First-principles data

Formula	Symmetry	Functional	Computed band gap [eV]
Hf₂TiVN	P4/mmm, #123	rev-vdW-DF2	0.00